Computed values

* Cl transfer to the surface (TaCl$_5$* → TaCl$_4$* + Cl*) on the Si-terminated TaSi$_2$(10-12) slab with a preadsorbed H layer of 13.8 atoms nm⁻², lateral cell area: 1.53 nm²: rev-vdW-DF2 (remark: this method missed its lab check on clean surfaces' barriers; the surface itself rearranges) E$_{TS}$ − E$_{IS}$, with the adsorbed reactant as initial state 0.97 eV
* copper at the coincidence-lattice interface of iridium (111) with the nitrogen-terminated (0001) face of WC-type TaN, lowest-energy interstitial position, area per solute 1.02 nm², commensurate at 16:13 surface cells, twist angle of 13.9°, in-plane strains of 2.7% and 2.7% in TaN: DFT-r2SCAN (remark: not checked against measurements; an idealized interface, with no sites tried inside the TaN) energy change on moving the solute from a substitutional site in bulk Ir to the segregation site -0.88 eV
* amorphous Ga-Zn-O with Ga:Zn = 2:1, Zn atom (bonded to 4 O; 3.63 Å from the defect) at an O vacancy holding one H (charge +1; as H on metal; the missing O was bonded to 2 Ga and 1 Zn; nearest metals Ga at 1.8 Å, Zn at 2.1 Å, Ga at 2.7 Å, Ga at 3.6 Å and Ga at 3.6 Å): LAK on r²SCAN geometries (remark: such values missed their lab check; a learned potential made the glass) ⁶⁷Zn C_Q 8.5 MHz
* self-trapped holes (a peroxide at charge +2) in amorphous In-Ga-Zn oxide (In:Ga:Zn = 1:1:2), averaged over VBM sites: HSE06 (relaxed in HSE06) (remark: a learned potential made the glass; not checked against measurements, and a related check on crystals missed) transition level ε(+1/0) measured from the VBM 0.56 eV